Within RPA@r2SCAN, monoclinic Ta2NbOs3Rh6 (C2/m) is found to have a ΔE_mix vs. P4/mmm TaOsRh2 and P4/mmm NbOsRh2 of -22.12 meV per atom.